CoWGe₂Si₂ (space group P4/mmm, tetragonal)
functional: GGA-PBEsol
formation enthalpy: -0.13 eV atom⁻¹

Lu₄Sr₂BaO₉ (space group R3, rhombohedral)
functional: GGA-PBEsol
formation enthalpy: -3.32 eV atom⁻¹

FrCuAs (space group C2/m)
functional: r2SCAN meta-GGA
formation enthalpy: -0.34 eV atom⁻¹

Pt₂CoHf (space group I4/mmm, tetragonal)
functional: HSE06 hybrid DFT
remark: doubtful: it includes the strain energy of another functional's geometry
formation enthalpy: -1.02 eV atom⁻¹